Q: What does HSEsol give for YWN3 (space group Pna21)?
A: The calculated band gap is 2.06 eV.

Task: estimate the HSE06 hybrid DFT result for Ti8Sn16O47S (space group Amm2).
Answer: calculated band gap 2.60 eV

Task: estimate the r2SCAN meta-GGA result for ordered Sr0.25Ca0.75O (space group Pm-3m).
Answer: calculated band gap 3.90 eV

Q: What does HSE06 hybrid DFT give for MgZn2Be2Te5 (space group C2)?
A: The calculated band gap is 2.87 eV.

Q: What does r2SCAN+rVV10 give for GdHg8P15 (space group P3m1)?
A: The calculated band gap is 0.00 eV.

Task: estimate the HSE06 hybrid DFT result for Ca2AcPBr4 (space group P3m1).
Answer: calculated band gap 2.86 eV

Q: What does r2SCAN meta-GGA give for Fe2Sn (space group R-3m)?
A: The calculated band gap is 0.00 eV.

Q: What does r2SCAN+rVV10 give for Rb2Sn2O3 (space group R-3m)?
A: The calculated band gap is 1.23 eV.

Q: What does HSE06 hybrid DFT give for wurtzite manganese(II) oxide (space group P6_3mc)?
A: The calculated band gap is 1.96 eV.
Experimentally, MnO (Fm-3m) has a band gap of 3.7 eV.

Task: estimate the HSE06 hybrid DFT result for KAgSc2V4O14 (space group Pc).
Answer: calculated band gap 4.46 eV

Task: estimate the HSE06 hybrid DFT result for MgGa2SiN4 (space group Pmn2_1).
Answer: calculated band gap 4.50 eV

Q: What does GW (G0W0 from r2SCAN) give for LiSrNd3TiO8 (space group Cm) (remark: 4f levels left out)?
A: The calculated band gap is 5.21 eV.

Task: estimate the DFT (PBEsol) result for CoSc5Se5 (space group C2/m).
Answer: calculated band gap 0.00 eV

Task: estimate the HSE06 hybrid DFT result for YAl3S6 (space group P-31c).
Answer: calculated band gap 4.27 eV

Task: estimate the HSE06 hybrid DFT result for Ca3SnSe4 (space group Cmmm).
Answer: calculated band gap 2.42 eV

Q: What does r2SCAN meta-GGA give for Ac3Cu3P4 (space group R-3m)?
A: The calculated band gap is 0.00 eV.